Computed values

r2SCAN predicts that an O atom (bonded to 4 In; 2.67 Å from the defect) at an O vacancy holding one H (charge -1; as H on metal; the missing O was bonded to 4 In; nearest metals In at 1.8 Å, In at 2.1 Å, In at 2.5 Å, In at 2.5 Å and Ga at 3.4 Å) in In-Ga-Zn oxide (amorphous, 4:1:1 metal atomic ratio) (remark: such values missed their lab check; a learned potential made the glass; it may ionize in a larger cell; metals trap two of the electrons, and in HSE06 such forms are almost never as stable as charge +1; the sign means little, as η is near 1) has a ¹⁷O QCC (C_Q) of -1.69 MHz and a ηQ of 0.95.
r2SCAN+rVV10 predicts that a C atom (in C4H10Al; bonded to 3 H and C; one of 2 alike) of reacted AlEt3 (split into C4H10AlF (with F from the slab, on F) and C2H5 (on Si)) on β-Si3N4(0001) with 6.0 F and 6.0 NH per nm² (surface coverage 0.67 nm⁻²) (remark: other products may be lower) has an internuclear distance of the carbon-hydrogen bond of 1.09 Å, a C-C bond distance of 1.54 Å and a z − z(top heavy atom of the adsorbate-free surface) of 4.4 Å.
transition-state theory on RPBE with r2SCAN+rVV10's prefactor predicts that a lone Ti adatom on 1.5% biaxially compressed Ru(0001) (remark: not checked against measurements) has a k_hop per path along the easiest direction (T = 25 °C) of 4.3e+06 s⁻¹, a k_hop per path along the easiest direction (T = 100 °C) of 6.6e+07 s⁻¹, a k_hop per path along the easiest direction (T = 250 °C) of 1.5e+09 s⁻¹ and a k_hop per path along the easiest direction (T = 400 °C) of 8.4e+09 s⁻¹.
harmonic transition-state theory on r2SCAN+rVV10//rev-vdW-DF2 predicts that the surface reaction COOH(a) → CO(a) + OH(a) on ZrSi2(021) terminated by Si (cell with c < a < b) (remark: the same calculation in rev-vdW-DF2 missed its lab check on barriers; the barrier may be too low, as DFT didn't follow the whole path) has a 200 °C forward rate constant, log10(k/s⁻¹) of 6.0, a 300 °C forward rate constant, log10(k/s⁻¹) of 7.5, a 400 °C forward rate constant, log10(k/s⁻¹) of 8.6 and a log10 of the reverse rate constant in s⁻¹ at 300 °C, per site at unit coverages of 0.1.
optB88-vdW//rev-vdW-DF2 predicts that the elementary step CH3OH* → CH3O* + H* on PF3-covered Ir(111) with 2.9 preadsorbed PF3 per nm² (1.03 nm² of surface per periodic cell) (remark: the same calculation in rev-vdW-DF2 missed its lab check on clean surfaces' barriers) has a forward activation barrier from the adsorbed reactant of 0.84 eV, an Ea,rev (from separately adsorbed products) of 0.62 eV and a transition-state destabilisation relative to the clean surface, both energies referenced to the gas (positive = less stable) of 0.02 eV.
PBEsol with a finer k-mesh on r2SCAN+rVV10 geometries gives an MFM capacitor of tetragonal (P4mm) PbZr0.5Ti0.5O3 (001) with its VN(001) top and bottom electrodes shorted (17 cation planes thick, ending in (Zr,Ti)O2, ordered alloy, rock-salt VN strained to fit the film, abrupt single-domain model) (remark: the same calculation in r2SCAN+rVV10 missed its lab check; sensitive to spin; carriers spilled into the film in r2SCAN+rVV10, so barriers and fields reflect a pinned band edge, not the interface; includes any change in the interface's bonding) a Φn(P away from electrode) − Φn(P toward electrode) of 0.60 eV.
detailed balance with unit sticking on r2SCAN+rVV10//rev-vdW-DF2 gives SiF3CH3 on Si/Ti-terminated Ti5Si3(0001) (remark: the same calculation in rev-vdW-DF2 missed its lab check on binding energies; run without spin, with rev-vdW-DF2's change with spin added; the program warned about an electronic state) a log10 of the desorption rate constant in s⁻¹ at 200 °C of 1.3, a log10 of the desorption rate constant in s⁻¹ at 300 °C of 4.0 and a log10 of the desorption rate constant in s⁻¹ at 400 °C of 5.9.
rev-vdW-DF2//r2SCAN+rVV10 gives the etch step ClF3(g) → ClF2 (near the surface, with no covalent bond to it) + F (on 1 Se), where the ClF2 is held as an anion (ClF3 breaking its Cl-F bond) on monolayer MoSe2 (computational cell spanning 1.51 nm² in the surface plane) (remark: not checked against measurements) an adsorption energy ΔE_ads of the unreacted species (more negative = more strongly bound) of -0.50 eV and an E_rxn (product minus isolated reactants) of -1.04 eV.
PBEsol on HSE06 geometries predicts that the complex formed by Al incorporated on the Si sublattice and Si on the Hf site (Al_{Si}–Si_{Hf}) in HfSiO4 (hafnium silicate) (No. 141) (charge -2, spin 1/2, about C1 symmetry, nucleus: O with 2 Si at 1.65 to 1.76 Å and 1 Hf at 2.35 Å, 1.76 Å from the atom with the most spin) has an a_iso(¹⁷O) of -85.7 MHz, a ¹⁷O anisotropic hfi parameter (A∥ − a)/2 of -7.39 MHz, a ¹⁷O quadrupole coupling constant of -4.49 MHz and a local spin population from Voronoi analysis of 0.052 electrons.
HSE06 ΔSCF on r2SCAN geometries gives a Ga atom (with a share of the trapped electrons; neighbours O at 1.88, 1.89 and 1.98 Å; nearest metal Ga at 2.54 Å; 4.27 Å from the defect) at an O vacancy holding one H (charge -1; as H on metal; the missing O was bonded to 2 In and 2 Ga; nearest metals Ga at 1.7 Å, Ga at 1.9 Å, In at 2.9 Å, In at 3.4 Å and In at 3.4 Å) in amorphous In-Ga-Zn oxide (In:Ga:Zn = 3:2:1) (remark: not checked against measurements; a learned potential made the glass; it may ionize in a larger cell; metals trap two of the electrons, and in HSE06 such forms are almost never as stable as charge +1; includes a lasting rearrangement of the glass; without the cell's charged background, about 0.2 eV higher per unit of positive charge) an EB(Ga 2p) − ⟨EB(Ga 2p, defect-free film)⟩ of -0.66 eV.
r2SCAN gives the complex formed by Mg incorporated on the Si sublattice and P incorporated on the C sublattice (Mg_{Si}–P_{C}) in 4H-silicon carbide (4H polytype, charge +1, nearly C3v symmetry, local vibrational mode: the highest of 3, mostly of atoms other than the defect's Mg, 2-fold degenerate, in a phonon gap) (remark: its lab check passed, but had no case like this; the ground state's spin is unsure) a harm. freq. of 716 cm⁻¹ and a harmonic frequency calculated in the 96-atom host supercell with one k-point of 716 cm⁻¹.
RPBE//rev-vdW-DF2 predicts that the reaction Rh(cod)(Cp)* → Rh(Cp)* + cod* on Rh(111) precovered with 1.3 (Cp) per nm² (1.57 nm² cell, cod: 1,5-cyclooctadiene) (remark: DFT didn't follow the whole path; the reactant is unbound in this method, so this means little) has a forward activation barrier from the adsorbed reactant of 2.00 eV.
LDA on r2SCAN+rVV10 geometries gives a free-standing (0001) film of 7 cation layers cut from α (corundum, R-3c) Al2O3 (indexed on a 4.8 × 4.8 × 13.0 Å cell, 2×2 cell, bare, doped with 2 N for O and 1 O vacancy per 78 Å² cell, dopants in the middle layers) (remark: not checked against measurements) an energy of solution of nitrogen from NH3, releasing H2O of 4.682 eV per N and an absolute difference in vacuum-level step between the doped and undoped films of 0.01 eV.
optB88-vdW//rev-vdW-DF2 gives CH3C(CH2)CH3 adsorbed on the Al-terminated NiAl(100) surface (remark: the same calculation in rev-vdW-DF2 missed its lab check) an Ead (negative = bound) of -1.67 eV and a formation energy (reference species: CH4(g), H2(g)) of 1.60 eV.
r2SCAN gives the complex formed by Mg incorporated on the Ga sublattice and N incorporated on the P sublattice (Mg_{Ga}–N_{P}) in GaP (gallium phosphide) (charge -1, C3v symmetry, atom: the defect's Mg, with 1 N and 3 P as neighbours) an Einstein wavenumber ν̃_E in the stiffest direction with the remaining atoms held fixed of 320 cm⁻¹, a second-highest vibrational wavenumber from the single-atom partial Hessian (all other atoms frozen) of 277 cm⁻¹ and a single-atom vibrational frequency in the softest direction with all other atoms frozen of 277 cm⁻¹.
rev-vdW-DF2 predicts that an ordered monolayer of the phosphonic acid C4H11O3P (R-PO(OH)2 → RPO3H* + ½ H2, R = butyl) on clean ZrN(100) (3.82 molecules/nm², 2 per cell) (remark: not checked against measurements) has a monolayer formation energy per molecule from the uncoated substrate and the vapor (negative values favorable) of -4.11 eV, an area-normalized reaction energy with respect to the uncoated substrate and the vapor (negative values favorable) of -15.7 eV/nm² and a work function Φ of the uncoated substrate of 2.73 eV.
LAK on r2SCAN geometries gives a Ga atom (bonded to 4 O; 3.73 Å from the defect) (the lower in coupling of 2 such) at an O vacancy with one H 4.8 Å away (charge -1; as H on metal; the missing O was bonded to 1 In and 2 Zn; the metals nearest to the vacant site are In at 1.4 Å, Zn at 2.0 Å, Zn at 2.5 Å, Zn at 3.1 Å and Zn at 3.3 Å) in In-Ga-Zn oxide (amorphous, 1:1:2 metal atomic ratio) (remark: such values missed their lab check; a learned potential made the glass; metals trap two of the electrons, and in HSE06 such forms are almost never as stable as charge +1) a quadrupole interaction constant C_Q of the ⁷¹Ga nucleus of -18.7 MHz.
ωB97M-V//ωB97X-D3(BJ) predicts that O + Hf(CH3O)4 → OH + Hf(CH3O)3(HCHO) (abstraction, gas phase) (remark: this method missed its lab check on transition metals' reaction enthalpies) has a ΔHr(T = 298 K) of -37.5 kJ/mol, a reaction Gibbs energy ΔrG at 100 °C and 1 bar of -60.1 kJ/mol, a reaction Gibbs energy ΔrG at 200 °C and 1 bar of -66.7 kJ/mol, a reaction Gibbs energy ΔrG at 300 °C and 1 bar of -73.5 kJ/mol and a reaction Gibbs energy ΔrG at 400 °C and 1 bar of -80.3 kJ/mol.
rev-vdW-DF2 predicts that CH2C(CH2)NH2 on η2-CuAl(001) with mixed Al/Cu termination (cell axes ordered b < c < a) has a shortest interfacial C–Al bond, adsorbate C to surface Al of 2.11 Å, a r(C–C) within the adsorbate of 1.44 Å and a C–N bond length in the adsorbate of 1.35 Å.
r2SCAN with semicore states gives an O atom (bonded to 3 Ga at 1.84 to 1.89 Å) (the 2nd highest in coupling of 4 such) in amorphous Ga2O3 (defect-free, melt-quenched sample 5) (remark: such values missed their lab check; a learned potential made the glass) a ¹⁷O QCC (C_Q) of 6.02 MHz.
ωB97M-V//ωB97X-D3(BJ) predicts that the gas-phase conversion of SiBr2(OCH3)2 to SiBr(OCH3)3 via protonolysis by CH3OH with release of HBr has a ΔHr(T = 298 K) of -30.9 kJ/mol, a reaction Gibbs energy ΔrG at 100 °C and 1 bar of -24.5 kJ/mol, a reaction Gibbs energy ΔrG at 200 °C and 1 bar of -22.4 kJ/mol, a reaction Gibbs energy ΔrG at 300 °C and 1 bar of -20.3 kJ/mol and a reaction Gibbs energy ΔrG at 400 °C and 1 bar of -18.2 kJ/mol.
ωB97X-D3(BJ) predicts that the association complex formed by MoH(O)2Br and BH3 in the gas phase before they exchange ligands to yield MoH2(O)2 and BH2Br (S = 0) has a length of the Mo–Br bond that is cleaved in the reaction of 2.39 Å, a Mayer bond order of the Mo–Br bond broken in the reaction of 1.06, a length of the B–H bond that is cleaved in the reaction of 1.53 Å, a Mayer bond order of the B–H bond broken in the reaction of 0.27, a d(Mo–H) for the bond formed by the reaction of 1.74 Å and a molybdenum-hydrogen bond order from Mayer analysis for the bond that the reaction forms of 0.66.
r2SCAN-D4//ωB97X-D3(BJ) gives the bimolecular gas-phase exchange Rh(CH2CHCH2)3 + TiCl4 → Rh(CH2CHCH2)2Cl + Ti(CH2CHCH2)Cl3 (remark: not checked against measurements) a ΔHr(T = 298 K) of 87.0 kJ/mol.
r2SCAN on r2SCAN+rVV10 geometries gives an N atom (bonded to 2 H, and to 2 W of the surface) of intact adsorbed NH2 on bare W(110) surface (surface coverage 0.88 nm⁻²) (remark: at best metastable, as a reacted form is lower) a ground-state Bader charge of N of -1.39 e, a QTAIM charge of N in the presence of the core hole, including the hole's charge of -1.33 e and a number of electrons gained by the adsorbate on core-hole formation from Bader analysis, which overestimates the charge transfer of 0.51.